First-principles data

r2SCAN-D4//PBE0-D3(BJ) gives the gas-phase reaction TaCpCl4 → TaCpCl3 + Cl a DH_298 (bond dissociation enthalpy) of 330.2 kJ/mol.
ωB97M-V//PBE0-D3(BJ) gives the gas-phase reaction Zr(NMe2)3(NSi2H6) → Zr(NMe2)3 + NSi2H6 (NSi2H6: disilylamido) (remark: not checked against measurements) a DH_298 (bond dissociation enthalpy) of 472.7 kJ/mol, a ΔrG (298 K, 1 bar) of 415 kJ/mol, a ΔrG (500 K, 1 bar) of 375 kJ/mol and a ΔrG (700 K, 1 bar) of 337 kJ/mol.
CCSD(T)//PBE0-D3(BJ) gives the gas-phase reaction Zn(acac)2(SMe2) → Zn(acac)2 + Me2S (acac: acetylacetonato) (remark: not checked against measurements) a DH_298 (bond dissociation enthalpy) of 28.9 kJ/mol.
ωB97M-V//PBE0-D3(BJ) predicts that the gas-phase reaction VBr4 → VBr3 + Br (remark: unsure, as CCSD(T) disagrees; the program warned about an electronic state) has a DH_298 (bond dissociation enthalpy) of 201.5 kJ/mol, a ΔrG (298 K, 1 bar) of 158 kJ/mol, a ΔrG (500 K, 1 bar) of 128 kJ/mol and a ΔrG (700 K, 1 bar) of 97 kJ/mol.